| Compound | Case | Theory | Remark | Et − Ev (+2/+1), a-Y₂O₃ [eV] |
|---|---|---|---|---|
| O-vacancy defect near the interface of an amorphous Y₂O₃ film on amorphous SiO₂ | z = 5.3 Å into a-Y₂O₃ (z = 0 at interface 1), bonding neighbors: 3 Y | TASK | one site in one model; a lower structure may be missing; the same calculation in HSE06 missed its lab check | 3.22 |